According to HSE06-D3(BJ) on r²SCAN+rVV10 geometries, 1L-ZrSe2 on polar 1L-In2S3 (α-In2Se3 type) (cells: 1×1 on 1×1, strained to fit: polar layer, polar-layer dipole: away from ZrSe2, contact side: sixfold (CN = 6)) (remark: not checked against measurements) has a voltage of the top-side vacuum with respect to the bottom-side vacuum of -1.684 V.

According to optB86b-vdW, 1L-HfSe2 on polar 1L-In2Te3 (α-In2Se3 type) (2×2 top layer, 30° interlayer rotation, √3×√3 polar bottom layer strained to fit, its intrinsic dipole pointing away from HfSe2 above its sixfold side) (remark: not checked against measurements) has a voltage of the top-side vacuum with respect to the bottom-side vacuum of -0.947 V.

At the HSE06-D3(BJ) on r²SCAN+rVV10 geometries level, a PtSe2 monolayer on a polar CuGaP2Se6 monolayer (PtSe2(√3×√3)/polar layer(1×1), interlayer twist 30°, polar layer strained to commensurability, its Cu side at the interface, its dipole toward the interface) (remark: not checked against measurements) shows a voltage of the top-side vacuum with respect to the bottom-side vacuum of 0.275 V.

At the rev-vdW-DF2 level, monolayer H-MoTe2 on a polar monolayer of α-In2Se3 (2×2 on √3×√3 cells, rotated by 30°, the polar layer strained to fit, the polar layer's dipole towards H-MoTe2, which lies on its fourfold side) (remark: not checked against measurements) shows a voltage of the top-side vacuum with respect to the bottom-side vacuum of 1.237 V.